DFT results

| Formula | Case | Method | Remark | Energy at the proposed path's maximum minus that of the non-interacting adsorbed products [eV] |
|---|---|---|---|---|
| the reaction O2* → 2 O* on Ru(0001) precovered with 2.9 tmm per nm² | 1.02 nm² cell, tmm: trimethylenemethane | rev-vdW-DF2 | this method missed its lab check on clean surfaces' barriers; no saddle, as the path falls straight to the products; the top lies below the separated reactants or products | 3.44 |
| surface reaction Si2H6_ads → SiH3SiH2_ads + H_ads on Mo(110) with 8.9 × 10¹⁴ cm⁻² of preadsorbed Cl | surface cell area 1.12 nm² | RPBE//rev-vdW-DF2 | the layer rearranges into a higher form than its reference, and a lower one may exist; an adsorbed state may be short-lived; the barrier may be far too high, as the top wasn't joined to the reactant; getting through the layer probably has a higher barrier; no saddle, as the path falls straight to the products | 0.68 |